## unsupported 6-cation-layer HfO$_2$ (001) slab cleaved from the monoclinic P21/c phase, with 1 × (3 O → 2 N) substitution on each surface per 26 Å² cell
r²SCAN+rVV10 results
remark: not checked against measurements
average cation Bader charge in cation layer 1 from the surface (averaged over both surfaces): 2.47 e
average cation Bader charge in cation layer 2 from the surface (averaged over both surfaces): 2.56 e
average cation Bader charge in cation layer 3 from the surface (averaged over both surfaces): 2.66 e

## clean (110) surface of tungsten, one impact of a neutral 25 eV Ar atom, normally incident on a substrate at 0 K, aimed 0.1 Å off the center of the widest hollow among the outermost atoms, along a line 1.57 and 1.73 Å from two top-layer tungsten atoms, depths from the outermost substrate atom, negative on the vacuum side
r²SCAN molecular dynamics results
remark: one trajectory, not a mean
slab kinetic energy at 423.4 fs: 6.76 eV

## gas-phase ion-pair formation e⁻ + Ir(MeCp)(C4H6) → Ir(MeCp)⁻ + 1,3-C4H6⁺ + e⁻, ligand: butadiene
ωB97M-V//ωB97X-D3(BJ) results
remark: not checked against measurements
thermochemical threshold at 0 K: 12.40 eV

## ZnSe in F-43m, 90° Shockley partial, Burgers vector 1/6⟨112⟩, line along ⟨110⟩, glide plane (111), core structure: glide set, unreconstructed, dipole array with cores 19 Å apart
r2SCAN results
remark: this method missed its lab check; the structures' cores lie at unlike spacings
core energy relative to the lowest-energy core structure in r2SCAN, average of the Se and Zn cores: 0.004 eV/Å

## rutile-structured TiO$_2$ with 2 indium substituted for titanium and 1 missing oxygen atom per 12 formula units, lowest arrangement found, stress-free, space group Pm, the ideal rutile cell's axes a ≤ b, single domain at 0 K and fixed strain
PBEsol results
remark: the same calculation in r2SCAN+rVV10 missed its lab check; the rutile cell can't hold a distortion that may lower it; seems to include a switch that may be irreversible; the cell is polar, so this may be a frozen ferroelectric's response; undoped rutile TiO2 comes out much too soft
dielectric constant along c between fields of ±1 MV/cm: 140
field-induced polarisation along c at 1 MV/cm, stiffer sense: 5.28 μC/cm2
stored energy density U for a 1 MV/cm field in the less polarizable sense of the c axis: 2.50 J/cm³
dielectric polarization induced by a c-axis bias of 1 MV/cm of the softer polarity: 19.41 μC/cm2
volumetric energy density stored on charging to 1 MV/cm along c with the softer bias polarity: 8.64 J/cm³

## bare Ru(0001), reaction [C4H9S]* + Ru(dmbd)(CO)3 → [C4H9S]Ru(dmbd)(CO)2* + CO (Ru(dmbd)(CO)3 = tricarbonyl(2,3-dimethylbutadiene)ruthenium) at a full inhibitor layer of butanethiol (bound by BuSH → C4H9S* + ½ H2; 5.7 per nm²), 1.57 nm² cell, gas at 10 Pa
transition-state theory on rev-vdW-DF2//r²SCAN+rVV10 results
remark: not checked against measurements; from a constrained structure, not a true saddle; with estimated vibrations
log10 of the surface reaction rate constant relative to the adsorbed state, k in s⁻¹, T = 250 °C: -52.8

## porous organosilica glass (SiCOH) with Me/Si = 2/3 (simulation cell: Si$_{27}$C$_{18}$O$_{45}$H$_{54}$), one N2 molecule, at the bottleneck of one simulation cell, centered 2.56 Å from the nearest atom of the unperturbed glass, shortest guest–host contact N···H 2.81 Å
PBE0-D3(BJ) on r²SCAN+rVV10 geometries results
remark: not checked against measurements; the glass is a bond-switching model; a lower path may be missing; the top is approximate, as no saddle converged
E$_a$ for permeation (highest transition state on the easiest route through the glass vs. the free gas): -0.13 eV
bottleneck energy of the easiest diffusion path through the glass, relative to the most stable site: 0.12 eV

## clean a-InGaZnO$_4$ slab, O atom (in HO2; bonded to O, and to Zn of the surface; accepting an H bond from O) of reacted H2O2 (split into HO2 (on Zn) and H (on O)), surface coverage 0.86 nm⁻²
r²SCAN ΔSCF on r²SCAN+rVV10 geometries results
remark: not checked against measurements; one small patch, and a learned potential made the glass; other products may be lower
initial-state part of the O 1s shift (relative to O bonded to H and O in gaseous H2O2): 0.17 eV

## initially bare TiN(100), after adsorbing 8.4 O per nm², 0.71 nm² cell
r²SCAN+rVV10 results
remark: a rebuilt layer, which a real surface needn't reach; from a provisional projection; the slab may be too thin
ICOHP before modification, averaged over the intact back bonds between N and lifted surface Ti bound to 4 added O: -3.41 eV
⟨ICOHP⟩ of intact Ti–N back bonds after modification (lifted surface Ti carrying 4 added O): -5.22 eV

## β-silicon nitride, arsenic substituting for nitrogen (AsN), charge -3, spin 1/2, on the N site with 3 Si at a mean 1.74 Å, about C1 symmetry, nucleus: Si with 4 N at 1.75 to 1.79 Å, 2.63 Å from the atom with the most spin
r²SCAN on HSE06 geometries results
remark: this charge is never the stable one; the isotropic part lacks core polarization
Si-29 contact hyperfine constant: -22.6 MHz
²⁹Si anisotropic hyperfine parameter b (with A∥ = a + 2b): -3.27 MHz

## extra H atom at an interstitial site near the amorphous Al$_2$O$_3$/amorphous InGa$_3$Zn$_2$O$_8$ interface, host a-InGa$_3$Zn$_2$O$_8$, depth from interface 1: 0.6 Å, bonded neighbors: 1 O at q = +1, 1 Zn at q = -1
r2SCAN results
remark: one site in one model; one charge is only metastable; the same calculation in HSE06 missed its lab check
(+1/0) charge transition level above the a-InGa$_3$Zn$_2$O$_8$ VBM: 4.22 eV

## hafnium substituting for aluminum at the 180-degree domain wall on (10$\bar{1}$0) in wurtzite AlN, IDB* (zigzag), biaxial (0001) strain of +4%, defect charge state +1, areal density on the wall 1/(94 Å²), wall motion with no bowing or kinks allowed
PBEsol on r²SCAN+rVV10 geometries results
remark: not checked against measurements; uncorrected for its images' field, which can attract the wall
ΔE‡ of the domain-wall step through the defect, easier direction: 1.520 eV
energy barrier for the domain wall to step through the defect in the harder direction: 1.593 eV
maximum cumulative energy rise as the domain wall passes the defect, easier direction: 1.881 eV
overall energy barrier for the domain wall to pass the defect, harder direction: 1.907 eV

## copper in Fm$\bar{3}$m, cubic, unsupported (111) film with a thickness of 0.62 nm, made, 3-layer slab at 300 K, current in the [1$\bar{2}$1] direction
RPBE on rescaled r²SCAN geometries results
remark: not checked against measurements
ballistic conductance per unit width G/W: 9.18 G₀/nm
ballistic conductance normalised to cross-sectional area: 1.12 ×10¹⁵ S/m²
ballistic conductance per unit area relative to bulk: 1.04
fraction of bulk conductivity at the same constant scattering time: 1.04

## BF$_3$ on an initially clean (111) surface of Cu$_2$O, molecular adsorption, coverage 0.81 nm⁻²
ωB97M-V//r²SCAN+rVV10 results
remark: not checked against measurements
adsorption energy (negative if bound): -1.59 eV

## one NH3 molecule on free-standing monolayer h-BN with a triangular nine-atom hole (six B and three N) whose 9 rim atoms each carry one H, in its physisorption well
r²SCAN+rVV10 results
centre-of-mass distance to the sheet's mid-plane: 1.54 Å
centre-of-mass distance from the centre of the defect measured parallel to the sheet: 0.67 Å
angle between the line from the molecule's N to the mean of its H and the normal that points away from the sheet: 53 degrees
atoms-in-molecules (AIM) net charge of the molecule: 0.01 e
shortest interatomic distance between the molecule's nitrogen and the sheet's hydrogen: 2.37 Å
shortest interatomic distance between the molecule's hydrogen and the sheet's nitrogen: 2.52 Å

## H at an interstitial site in amorphous In-Ga-Zn oxide (In:Ga:Zn = 1:1:4 at. ratio), sample of 24 electron-trapping sites, Fermi energy at the conduction band edge
r2SCAN results
remark: a learned potential made the glass
proportion of sites with a stable charge of +1: 100 %

## gaseous SiI(NMe2)3⁻, doublet, anion of: tris(dimethylamino)iodosilane
ωB97X-D3(BJ) results
remark: the ion is at best metastable
silicon–iodine distance: 3.269 Å
shortest Si–N bond length (central atom to ligand): 1.755 Å
largest Si–N separation between centre and ligand: 1.761 Å
smallest I–Si–N valence angle: 89 degrees
largest ∠I–Si–N: 142 degrees
narrowest N–Si–N angle: 101 degrees

## cubic yttrium oxide in Ia$\bar{3}$, cubic, lithium substituting for yttrium (LiY), lattice site of multiplicity 8 and Wyckoff letter a, bonded to 6 O, bond lengths averaging 2.28 Å
r2SCAN results
remark: this charge state isn't settled
shortest Li–O bond length, q = +2: 1.97 Å
magnitude of the Li displacement from its lattice site for defect charge +2: 0.80 Å
shortest Li–O bond length, q = +1: 1.96 Å
magnitude of the Li displacement from its lattice site for defect charge +1: 0.66 Å
shortest Li–O bond length, q = -1: 2.06 Å
magnitude of the Li displacement from its lattice site for defect charge -1: 0.45 Å

## amorphous indium gallium zinc oxide with an atomic ratio of In:Ga:Zn = 4:2:3, In atom (bonded to 6 O; 3.85 Å from the defect) at interstitial H (charge -1; as a hydroxyl; nearest metals Zn at 2.4 Å, In at 2.6 Å, In at 2.6 Å, In at 3.0 Å and In at 3.0 Å)
HSE06 on r²SCAN geometries results
remark: such values missed their lab check, which had only other elements; a learned potential made the glass; it may ionize in a larger cell; metals trap two of the electrons, and in HSE06 such forms are almost never as stable as charge +1; includes a lasting rearrangement of the glass
nuclear quadrupole interaction constant C_Q(¹¹⁵In): -238 MHz

## Ga,F-codoped monoclinic Hf$_{0.5}$Zr$_{0.5}$O$_2$ (P21/c) with Ga on 3.12% of cation sites and F on 1.56% of anion sites, stress-free, Zr$_{16}$Hf$_{15}$GaO$_{63}$F SQS supercell, one configuration
PBEsol results
remark: not checked against measurements
pseudocubic short-axis length: 5.114 Å
second-longest pseudocubic lattice parameter: 5.179 Å
largest pseudocubic lattice parameter: 5.296 Å

## α-cristobalite SiO$_2$(101) with 4.9 Q³ silanols/nm², C atom (bonded to H and 2 C; one of 4 alike) of intact adsorbed ScCp3, surface coverage 0.61 nm⁻²
r²SCAN ΔSCF on r²SCAN+rVV10 geometries results
remark: its lab check passed, but had no case like this; partly dissociated, with a bond stretched by over 18%
C 1s core-electron binding energy (CEBE) from the adsorbate-free substrate's vacuum level on a scale anchored to one measured line: 288.51 eV

## dissociation of adsorbed CH$_2$NC into adsorbed CHNC and H on the Co/Si-terminated CoSi(100) surface
rev-vdW-DF2 results
remark: not checked against measurements
surface reaction energy ΔE, each adsorbate in its own cell: 0.31 eV

## adsorbate-free Mo(110), Cl atom (bonded to Al, and to 2 Mo of the surface) of intact adsorbed AlCl3, surface coverage 0.89 nm⁻²
r²SCAN ΔSCF on r²SCAN+rVV10 geometries results
remark: not checked against measurements; at best metastable, as a reacted form is lower
Cl 2p3/2 CLS vs. Al-bonded Cl in gas-phase AlCl$_3$ (WF of the adsorbate-free surface added): -2.48 eV
Cl 2p3/2 initial-state shift vs. Al-bound Cl in AlCl$_3$(g), adsorbate-free surface work function added: 0.73 eV
Cl 2p3/2 BE shift due to final-state effects, referenced to Cl bound to Al in AlCl$_3$ vapor (WF of the adsorbate-free surface added to the BE): -3.21 eV

## a free-standing (10-10) film of 6 cation layers cut from wurtzite (P63mc) AlN, at +2% biaxial strain, bare
r²SCAN+rVV10 results
remark: not checked against measurements
tension-positive in-plane stress of the strain-matched bulk in the direction of the 3.16 Å cell edge: 8.15 GPa
yy component of the bulk stress tensor at equal strain (x along the 3.16 Å cell vector, z along the film normal, positive for tension): 8.46 GPa
in-plane shear stress along the 3.16 Å cell axis (absolute value, bulk reference at the same strain): 0.00 GPa
surface stress component parallel to the 3.16 Å lattice vector (positive = tensile): -3.29 N/m
diagonal component of the surface stress tensor perpendicular to the 3.16 Å lattice vector (tension taken as positive): -7.08 N/m
magnitude of the surface shear stress along the 3.16 Å cell edge: 0.00 N/m